product complex of the gas-phase protolysis WH2Cp2 + N2H4 → WH2(NH2NH)Cp + CpH, S = 0 by ωB97X-D3(BJ) => r(W–C) of the scissile bond 2.23 Å, W–C Mayer BO (bond cleaved in the reaction) 1.63, r(H–N) of the scissile bond 2.57 Å, H–N Mayer BO (bond cleaved in the reaction) 0.00, distance between the W and N atoms that become bonded in the reaction 2.12 Å, bond order (Mayer) of the W–N bond formed on going from reactants to products 1.42
gaseous W(C6H6), name: (benzene)tungsten by ωB97X-D3(BJ) (remark: a ground state's spin is unsure) => W–C distance (center to ligand) 2.184 Å
intermediate of the gas-phase ligand exchange WH2Cp2 + AlH3 → WH3Cp + AlH2Cp, S = 0, new bonds formed and old bonds not yet broken by ωB97X-D3(BJ) => r(W–C) of the scissile bond 2.24 Å, W–C Mayer BO (bond cleaved in the reaction) 2.41, r(Al–H) of the scissile bond 1.78 Å, Al–H Mayer BO (bond cleaved in the reaction) 0.28, distance between the W and H atoms that become bonded in the reaction 1.74 Å, bond order (Mayer) of the W–H bond formed on going from reactants to products 0.66
transition state of the gas-phase protolysis WH2Cp2 + N2H4 → WH2(NH2NH)Cp + CpH, singlet PES by ωB97X-D3(BJ) => length of the breaking W–C bond 2.79 Å, Mayer bond order (MBO) of the W–C bond being broken 0.51, length of the breaking H–N bond 1.36 Å, Mayer bond order (MBO) of the H–N bond being broken 0.35, interatomic distance R(W-N) of the incipient bond 2.08 Å, Mayer bond order between the bond-forming W and N atoms 1.21
gaseous WMe4⁻, doublet, anion of: tetramethyltungsten by ωB97X-D3(BJ) => W–C distance (center to ligand) 2.139 Å, C-W-C bond angle (min.) 96 deg, largest C–W–C bond angle 141 deg
gaseous WEtCl5, name: pentachloro(ethyl)tungsten by ωB97X-D3(BJ) => W–C distance (center to ligand) 2.127 Å, minimum W–Cl distance between central atom and ligand 2.270 Å, longest W–Cl distance from the central atom to a ligand 2.344 Å, C-W-Cl bond angle (min.) 77 deg, largest C–W–Cl bond angle 156 deg, Cl-W-Cl bond angle (min.) 80 deg
gaseous W(CO)2⁻, doublet, anion of: dicarbonyltungsten by ωB97X-D3(BJ) => W–C distance (center to ligand) 1.902 Å, ∠C–W–C 73 deg
gas-phase reaction WCl5 + Si(CH3)(OSiH3)3 → W(CH3)Cl4 + SiCl(OSiH3)3, second reactant: a molecular model of a methyl; surface modeled: a low-k organosilicate by ωB97X-D3(BJ) => r(W–C) for the bond formed in the first product 2.07 Å, Mayer bond index for the W-C bond formed in the first product 1.13, Hirshfeld stockholder charge on the first product's tungsten atom 0.53 e, Si-Cl bond length in the second product (bond formed by the reaction) 2.06 Å, MBO of the newly formed Si–Cl bond in product 2 1.12, Hirshfeld charge of the reaction-site Si atom in the second product 0.57 e
WO₂Cl₂ + Al(CH₃)₃ → WO₂(CH₃)Cl + Al(CH₃)₂Cl (gas-phase ligand exchange) by ωB97X-D3(BJ) => r(W–C) for the bond formed in the first product 2.10 Å, Mayer bond index for the W-C bond formed in the first product 1.06, Hirshfeld stockholder charge on the first product's tungsten atom 0.79 e, Al-Cl bond length in the second product (bond formed by the reaction) 2.11 Å, MBO of the newly formed Al–Cl bond in product 2 1.14, Hirshfeld charge at the Al center of the second product 0.58 e
the gas-phase protolysis WH2Cp2 + HCl → WH2CpCl + CpH by ωB97X-D3(BJ) => W–C bond distance (reacting bond, first reactant) 2.22 Å, Mayer bond order of the first reactant's reacting tungsten–carbon bond 2.46, Hirshfeld atomic charge on tungsten in reactant 1 0.17 e, reacting H-Cl bond distance in reactant 2 1.28 Å, Mayer bond order of the reacting H-Cl bond in the second reactant 0.99
gaseous W(CF3)F5 by PBE0-D3(BJ) => W-C bond length (central atom to ligand) 2.218 Å, W-F bond length (central atom to ligand) 1.834 Å, IAO atomic charge at the W centre 2.29 e, Bader charge of the central W atom 3.25 e
gaseous W(tBu)Cl5 by PBE0-D3(BJ) => W-C bond length (central atom to ligand) 2.220 Å, shortest W-Cl bond in the coordination sphere of the central atom 2.264 Å, maximum centre–ligand W–Cl bond distance 2.351 Å, IAO atomic charge at the W centre 1.34 e, Bader charge of the central W atom 2.42 e